DFT results

According to r²SCAN, the (010) facet of Ni₃W₄ (Cm) (d_slab = 6.6 Å) (remark: doubtful: the cell's symmetry or starting geometry may have kept it from a lower structure) has a density of states N(E) averaged over approximately EF ± 0.2 eV of 1.089 states/eV per atom.
At the PBEsol level, Mg₃S₃TeZn (Pm) shows an electron effective mass m* of 0.22 m_0.
At the r²SCAN level, the (100) facet of Mg₂Sn₂Sr (P4/nmm) (d_slab = 4.7 Å) shows a surface energy γ of 0.62 J/m^2.
At the TM level, the (010) facet of AsFrLi₂ (Pmmn) (d_slab = 7.0 Å) (remark: doubtful: it includes the strain energy of another functional's geometry) shows a surface energy γ of 0.41 J/m^2.